DFT results

We ran r²SCAN on RbBa2Bi2O7 (rubidium barium bismuth oxide) in I4/mmm and found that its Fermi velocity (RMS average) is 5.88 10⁵ m/s, its plasma frequency for light polarized along a is 2.88 eV, its plasma energy along the b direction is 2.88 eV and its c-axis plasma energy ħω_p is 0.45 eV.

We ran r²SCAN on Ag2MgGeO4 in Pc (temperature: 300) and found that its lattice contribution to the thermal conductivity at 300 K, maximized over direction (Boltzmann equation, r2SCAN functional) is 0.81 W m⁻¹ K⁻¹, its lattice contribution to the thermal conductivity at 300 K (directional average, single isotope per element, r2SCAN + BTE) is 0.75 W m⁻¹ K⁻¹, its relative weight of four-phonon processes in the scattering of heat-conducting phonons at 300 K (r2SCAN Boltzmann transport) is 29.7 %, its phonon mean-free-path at a normalised accumulated thermal conductivity of 0.5 at 300 K (Peierls–Boltzmann equation, r²SCAN) is 1.2 nm, its BTE-calculated LTC along the a axis at 300 K using r2SCAN is 0.81 W m⁻¹ K⁻¹ and its b-axis κl at T = 300 K obtained by solving the BTE with the r²SCAN functional is 0.66 W m⁻¹ K⁻¹.

We ran r²SCAN on the (10-12) face of ω-Hf and found that its specific surface energy is 2.16 J m⁻².

When Ni3InH in Pm-3m is calculated with r²SCAN, the shear modulus of elasticity is 80 GPa and the Young's modulus E is 210 GPa.

We ran rev-vdW-DF2 on SbNS2F6 in C2/m and found that its total magnetic moment per atom is 0.00 μB per atom.

We ran anisotropic Eliashberg theory in r2SCAN on intermetallic YCoAl2 in Cmcm and found that its anisotropic Eliashberg Tc with the r2SCAN functional (incl. SOC correction, if any) is 0.9 K.

When SrZr5O11 (strontium zirconium oxide) in Cmcm is calculated with r²SCAN, the total magnetic moment per atom is 0.00 μB per atom.

When CoScTe (cobalt scandium telluride) in F-43m is calculated with PBEsol, the bulk modulus B0 is 125 GPa.

When Cs2SnP2 (cesium tin phosphide) in Ibam (gap: HSE06, wavelength: 589, thickness: 500) is calculated with r2SCAN with independent particles and HSE06's gap, where absorption reaches 1 per μm (remark: by direct transitions alone, 0.37 eV above the indirect gap), the optical absorption edge taken at α = 1 μm⁻¹ is 2.52 eV.

We ran r2SCAN+rVV10 on MgAl2Te2S2 in R-3m and found that its splitting between the lowest and next conduction bands at the conduction band minimum is 0.20 eV, its smallest energy separation to the next band among states near the valence band maximum is 0.00 eV, its lowest hole effective mass in any crystal direction is 0.64 m₀, its hole effective mass in the heaviest direction is 2.89 m₀, its energy separation between the VBM and the opposite-spin valence band edge is 0.00 eV and its separation ΔE between the top valence band and the next lower band at the hole band edge is 0.00 eV.

We ran r2SCAN+rVV10 on AuGaTeS in Cc and found that its lattice contribution to the thermal conductivity at 300 K, maximized over direction (Boltzmann equation, r2SCAN functional) is 1.12 W m⁻¹ K⁻¹.

When Cu2MgSiTe4 in I-42m is calculated with r2SCAN+rVV10, the lattice contribution to the thermal conductivity at 300 K, maximized over direction (Boltzmann equation, r2SCAN functional) is 6.52 W m⁻¹ K⁻¹.

When Co2Sn3Te3 in R-3 (start: r²SCAN) is calculated with GW (G0W0@r2SCAN), the calculated energy band gap is 1.01 eV.

When Ca2MoO4 (calcium molybdenum oxide) in Pbam is calculated with HSE06, of the electrons alone, at long wavelengths, the n is 2.041 and the double refraction is 0.244.

When double perovskite Sr2YSbO6 is calculated with DD-r2SCANH with spin-orbit coupling, the smallest vertical gap relative to the band gap Eg, both from DD-r2SCANH is 0.07 eV.

We ran r²SCAN on Pb2OF2 in P42/nmc and found that its calculated Kane energy EP of the lowest direct interband transition is 3.43 eV.

When intermetallic BaAl4 in I4/mmm is calculated with r²SCAN, the calculated energy band gap is 0.00 eV.

We ran Boltzmann equation in r2SCAN+rVV10 on Ga5As3S3 in Pmm2 and found that its relative coherence contribution to the lattice thermal conductivity at 300 K (BTE, r2SCAN) is 0.71 %, its max-to-min anisotropy ratio of the phonon thermal conductivity at 300 K from r²SCAN BTE calculations is 2.68, its lattice thermal conductivity along the least conductive direction at 300 K (BTE, r2SCAN) is 7.39 W m⁻¹ K⁻¹, its average relative linewidth ⟨Γ/ω⟩ at 300 K from the r2SCAN phonon Boltzmann equation is 0.88 %, its average lattice thermal conductivity at 300 K from the Boltzmann transport equation with r2SCAN is 13.07 W m⁻¹ K⁻¹ and its orientationally averaged lattice contribution to the thermal conductivity for a crystallite size of 20 nm at 300 K (vdW-corrected r2SCAN) is 2.99 W m⁻¹ K⁻¹.

When spinel HgAl2S4 is calculated with r2SCAN+rVV10, the BTE-calculated LTC along the a axis at 300 K using r2SCAN is 3.84 W m⁻¹ K⁻¹, the b-axis κl at T = 300 K obtained by solving the BTE with the r²SCAN functional is 3.84 W m⁻¹ K⁻¹, the c-axis phonon thermal conductivity κph at T = 300 K (Boltzmann transport equation, r²SCAN meta-GGA) is 3.84 W m⁻¹ K⁻¹, the phonon mean-free-path at a normalised accumulated thermal conductivity of 0.5 at 300 K (Peierls–Boltzmann equation, r²SCAN) is 11.4 nm, the lattice contribution to the thermal conductivity at 300 K (directional average, single isotope per element, r2SCAN + BTE) is 3.87 W m⁻¹ K⁻¹ and the relative weight of four-phonon processes in the scattering of heat-conducting phonons at 300 K (r2SCAN Boltzmann transport) is 9.0 %.

When Y4Ga3Ge (yttrium gallium germanide) in Pmm2 is calculated with r²SCAN, the E_form is -0.84 eV atom⁻¹.

When Zr4ZnGa3 in Pmm2 is calculated with r²SCAN, the E_form is -0.60 eV atom⁻¹.

When the (01-12) face of Ag3SnTe3 (silver tin telluride) in R-3 is calculated with r²SCAN, the work function φ is 5.06 eV.

When GeSiO4 in C2221 (temperature: 300, grain: 20) is calculated with r²SCAN, the lattice contribution to the thermal conductivity at 300 K, maximized over direction (Boltzmann equation, r2SCAN functional) is 7.12 W m⁻¹ K⁻¹, the lattice contribution to the thermal conductivity at 300 K (directional average, single isotope per element, r2SCAN + BTE) is 5.21 W m⁻¹ K⁻¹, the relative weight of four-phonon processes in the scattering of heat-conducting phonons at 300 K (r2SCAN Boltzmann transport) is 45.0 %, the phonon mean-free-path at a normalised accumulated thermal conductivity of 0.5 at 300 K (Peierls–Boltzmann equation, r²SCAN) is 10.4 nm, the BTE-calculated LTC along the a axis at 300 K using r2SCAN is 3.77 W m⁻¹ K⁻¹ and the b-axis κl at T = 300 K obtained by solving the BTE with the r²SCAN functional is 4.66 W m⁻¹ K⁻¹.

When intermetallic MoGa12 in Im-3m is calculated with r²SCAN, the total magnetic moment per atom is 0.00 μB per atom.